silicon diselenide (SiSe$_{2}$) in P$\bar{3}$m1 by MPB, on r2SCAN with the gap of HSE06 -> smallest centre-to-centre separation of a waveguide pair at λ = 1550 nm 1161 nm
Be1 Sb2 in P4$_{1}$2$_{1}$2 by MPB, on r2SCAN with the gap of HSE06 -> smallest centre-to-centre separation of a waveguide pair at λ = 1550 nm 985 nm
Cu2WSe4 in I-42m by MPB, on r2SCAN+rVV10 with the gap of HSE06 -> smallest centre-to-centre separation of a waveguide pair at λ = 1550 nm 1251 nm
Sb2 Te3 Zn4 in P$\bar{4}$m2 by MPB, on r2SCAN+rVV10 with the gap of HSE06 -> smallest centre-to-centre separation of a waveguide pair at λ = 1550 nm 1189 nm
Be1 Ge1 Os1 in P3$_{1}$12 by MPB, on r2SCAN with the gap of HSE06 -> smallest centre-to-centre separation of a waveguide pair at λ = 1550 nm 701 nm
SnGe7B24 in Cm by MPB, on r2SCAN with the gap of HSE06 -> smallest centre-to-centre separation of a waveguide pair at λ = 1550 nm 1028 nm
Ge1 Mo1 N2 S1 in P3m1 by MPB, on r2SCAN with the gap of HSE06 -> smallest centre-to-centre separation of a waveguide pair at λ = 1550 nm 1140 nm
Ag1 Ga1 Hg2 S4 in I$\bar{4}$2m by MPB, on r2SCAN with the gap of HSE06 -> smallest centre-to-centre separation of a waveguide pair at λ = 1550 nm 1423 nm